DFT results

formula; symmetry; system; theory; remark; result
Mn3FeAl4 intermetallic; P4/mmm, no. 123; +3% biaxial strain in the (110) plane; DFT (r2SCAN); doubtful: the cell isn't fully relaxed; "density of electronic states g(E) within roughly 0.2 eV on either side of the Fermi level 0.617 states/eV per atom; spin polarisation of the electronic states near the Fermi level -36.99 %; largest local spin magnetic moment μ_spin 2.872 μB; strain-induced change in total energy 25.09 meV/atom; avg. in-plane stress (+ = tension) 2.619 GPa"
V3WRu2 intermetallic; P4/mmm, no. 123; -; hybrid DFT (HSE06); -; density of electronic states g(E) within roughly 0.2 eV on either side of the Fermi level 0.657 states/eV per atom
ordered Ta1.5Nb0.5Mo; P4/mmm, no. 123; -; HISS; -; density of electronic states g(E) within roughly 0.2 eV on either side of the Fermi level 0.761 states/eV per atom
ZrWV2 intermetallic; Fm-3m, no. 225; -; MS0; -; "density of electronic states g(E) within roughly 0.2 eV on either side of the Fermi level 1.643 states/eV per atom; Fermi velocity averaged over the Fermi surface 3.785 10⁵ m/s"